Computed values

RPBE//rev-vdW-DF2 gives the reaction AlH2(N(CH3)3)* → AlH2* + N(CH3)3* on Al-terminated Ni2Al3(10-11) (remark: only an estimate, as no saddle converged) an activation barrier from the adsorbed reactant of 0.57 eV.
RPBE on rescaled r²SCAN geometries predicts that F trapped at a vacancy of N in TiTaN<sub>2</sub> (I4<sub>1</sub>/amd, no. 141) (remark: not checked against measurements; the real crystal is probably full of vacancies, unlike this ideal one) has a log10 of the vacancies per host atom needed to trap half of the F (100 °C) of -50.7, a log10 of the vacancies per host atom needed to trap half of the F (400 °C) of -28.2 and a log10 of the vacancies per host atom needed to trap half of the F (800 °C) of -17.8.
HSE06 ΔSCF on r²SCAN+rVV10 geometries gives a Hf atom (bonded to 4 N, and to O of the surface) of intact adsorbed Hf(NMe2)4 on Si0.5Ge0.5(100), with OH on each dimer's Si and H on its Ge, on alternate sides of the row (coverage 0.82 per nm²) (remark: not checked against measurements; one random arrangement of the alloy; at best metastable, as a reacted form is lower; less sure, as electrons probably drifted into a level that the hole pulls down; less sure for a transition metal in a compound) a core-level Hf 4f7/2 binding-energy shift (relative to Hf bonded to 4 N in gaseous Hf(NMe2)4) of -0.10 eV.
ωB97M-V/SMD//B3LYP-D4 with 12 explicit outer waters and a learned potential's vibrations predicts that the aqueous conversion of [VF(OH)2(H2O)3] (octahedral, triplet) to [VF(OH)2(H2O)2] (trigonal bipyramidal, triplet) (balanced by liquid water) (remark: not checked against measurements; unsure by about 10 kJ/mol) has a standard Gibbs energy change at 25 °C of 5.0 kJ/mol.
r²SCAN (VASP) predicts that interstitial Cr at the coherent twin boundary on (111) in Ge (Fd-3m) (charge +1) has a Bader charge of Cr (on the lowest site in the fault) of 0.8 e, a shortest Cr-Ge distance (on the lowest site in the fault) of 2.694 Å, a Bader charge of Cr (far from the fault) of 0.7 e and a shortest Cr-Ge distance (far from the fault) of 2.577 Å.
ωB97M-V/SMD//B3LYP-D4 gives the first intermediate in the aqueous cleavage of the Si-O bond of Si(OSiH3)2(OH)-OH (a cluster model of SiO2) by HO2⁻ (keeping its O-O bond) (3 further explicit waters, etchant at 1 mol/L, associative path; at this point: adduct) a Si-O Wiberg bond order (bond to the leaving group) of 0.64, an intrinsic atomic orbital charge on the central Si of 1.85 e and an intrinsic atomic orbital charge on the leaving O of -0.86 e.
r²SCAN ΔSCF on r²SCAN+rVV10 geometries predicts that a surface Pt atom (bonded to 9 Pt, and to O of the adsorbate; level with the adsorbate-free surface's top heavy atom; one of 3 alike) beside intact adsorbed O2 on bare Pt(111) (coverage 0.94 per nm²) has a core-level Pt 4f7/2 binding energy (from the Fermi level, calibrated to one measured line) of 71.17 eV, a core-level Pt 4f7/2 binding-energy shift (relative to the substrate's own line) of 0.11 eV, an initial-state part of the Pt 4f7/2 shift (relative to the substrate's own line) of -0.03 eV and a final-state (screening) part of the Pt 4f7/2 shift (relative to the substrate's own line) of 0.14 eV.
HSE06 hybrid DFT predicts that substitutional titanium (Ti_Ga) near the interface in an amorphous Al<sub>2</sub>O<sub>3</sub>-on-InGaZnO<sub>4</sub> stack, both layers amorphous (layer: amorphous InGaZnO<sub>4</sub>, distance from interface 2: 0.5 Å, bonded atoms: 5 O) (remark: one site in one model; one charge is only metastable; the glass itself may hold the carrier) has a transition level above valence band of amorphous InGaZnO4 (+1/0) of 3.50 eV, a transition level below conduction band of amorphous InGaZnO4 (+1/0) of -0.88 eV, a transition level above valence band of amorphous Al2O3 (+1/0) of 3.37 eV and a transition level below conduction band of amorphous Al2O3 (+1/0) of 2.06 eV.
r²SCAN with HSE06 band edges gives a Re atom occupying a Hf lattice site in ordered Hf<sub>0.5</sub>Zr<sub>0.5</sub>O<sub>2</sub> (P-1, no. 2) (ordered phase of the alloy) (remark: such peaks were too low in GaN) an emission peak if radiative (hole capture at charge 0) of 1.73 eV.
DD-PBE0 on HSE06 geometries predicts that Pd on Hf's site in monoclinic HfO2 (P21/c) (charge +2, spin 1, about C1 symmetry, nucleus: Pd with 6 O at 1.94 to 2.10 Å, part of the defect, 2.0 Å from the atom with the most spin) has a net spin on the atom (in its Voronoi cell) of 0.069 electrons.
a mean-field microkinetic model on rev-vdW-DF2 (worse than guessing on published processes) gives thermal ALD of MoSi2 on Si-terminated hexagonal MoSi2(10-11) from MoH2Cp2, then Si3H8 (doses: 10 Pa for 2 s then 100 Pa for 10 s, with 5 s purges) (remark: this model missed its lab check; growth from the precursor alone may be false; the model has no sink for the precursor's carbon, so any that stays limits growth; saturation is unsure, as dense layers rebuild the surface; no growth of MoSi2, with solid C favoured; that may be false, as this functional puts deposition too far uphill) a net Mo growth per cycle (300 °C) of 0.00 atoms/nm², a net Si growth per cycle (300 °C) of 0.00 atoms/nm², a net Mo growth per cycle (400 °C) of 0.00 atoms/nm² and a net Si growth per cycle (400 °C) of 0.00 atoms/nm².
HSE06 on r²SCAN geometries predicts that an O atom (bonded to 4 In; 3.40 Å from the defect) at an O vacancy (charge +2; the missing O was bonded to 4 In; nearest metals In at 2.5 Å, In at 2.5 Å, In at 2.5 Å, In at 2.7 Å and In at 3.5 Å) in In<sub>2</sub>O<sub>3</sub> in the amorphous state (remark: such values missed their lab check; a learned potential made the glass) has a quadrupole coupling C_Q of ¹⁷O of -0.79 MHz.
PBEsol + non-self-consistent spin-orbit coupling on rescaled r²SCAN geometries gives a free-standing 1.05 nm thick (11-20) film of Pd<sub>2</sub>Al<sub>3</sub> (P-3m1, no. 164) (5-atomic-layer film with current flowing along [1-100] at 300 K) (remark: not checked against measurements) a ballistic conductance per width (Fermi level shifted by -0.2 eV) of 7.79 G₀/nm, a ballistic conductance per width (Fermi level shifted by -0.1 eV) of 7.07 G₀/nm, a ballistic conductance per width (Fermi level shifted by +0.1 eV) of 5.93 G₀/nm and a ballistic conductance per width (Fermi level shifted by +0.2 eV) of 5.74 G₀/nm.
r²SCAN with half a core hole gives an O atom (neighbours Zn at 1.96 Å (which has 4 O), Zn at 1.98 Å (4 O), Zn at 1.99 Å (4 O), In at 2.09 Å (5 O)) in amorphous In-Zn mixed oxide with a molar In-to-Zn ratio of 1:2 (quenched sample no. 4, free of defects, convolved with a 1 eV broadening function, energies calibrated on the observed peak of ZnO) (remark: such values missed their lab check; a learned potential made the glass) an onset of the O K-edge absorption (where the cross-section reaches 0.25 Mb) of 531.84 eV, a centroid of the O K-edge absorption (over 528 to 548 eV) of 538.95 eV, a peak energy of the O K-edge absorption (1st of 3 peaks) of 534.9 eV, a peak energy of the O K-edge absorption (2nd of 3 peaks) of 537.5 eV and a peak energy of the O K-edge absorption (3rd of 3 peaks) of 539.9 eV.
TASK on r²SCAN+rVV10 geometries predicts that a slab of Pca2_1 Hf<sub>0.5</sub>Zr<sub>0.5</sub>O<sub>2</sub>(001) in contact on both sides with the Si face of short-circuited CoSi<sub>2</sub>(001) electrodes (8 cation planes thick, ordered alloy, fluorite-type CoSi2 strained to fit the film, abrupt single-domain model, polarization counted from cubic fluorite, with 1/2 O removed and 1/2 N added for each outermost cation at its top interface) (remark: not checked against measurements; the electrode is strained by up to 5.1%) has a difference between the polarities in the two interfaces' mean electron barrier (polarized up minus down) of 0.29 eV.
harmonic transition-state theory on optB88-vdW//rev-vdW-DF2 gives the splitting of surface-bound SiH<sub>3</sub>N(CH<sub>3</sub>)<sub>2</sub> into adsorbed SiH<sub>2</sub>N(CH<sub>3</sub>)<sub>2</sub> and one hydrogen adatom on the silicon-terminated (110) face of Mo<sub>3</sub>Si precovered with 14.8 fluorine atoms per square nanometer (periodic surface cell of 1.35 square nanometres) (remark: the same calculation in rev-vdW-DF2 missed its lab check on clean surfaces' barriers; the surface itself rearranges; the layer rearranges into a lower form than its reference; an adsorbed state may be short-lived; it may split as it lands; counts from the reactant's rearranged layer; the top may be too high, as its layer is in a higher form than the reactant's; may include a further rebuilding of the surface; the saddle is mainly another motion than the bond's breaking; may be too fast, as any rise to the separated fragments isn't counted) a log10 of the forward rate constant in s⁻¹ (200 °C) of 1.6, a log10 of the forward rate constant in s⁻¹ (300 °C) of 3.5 and a log10 of the forward rate constant in s⁻¹ (400 °C) of 4.7.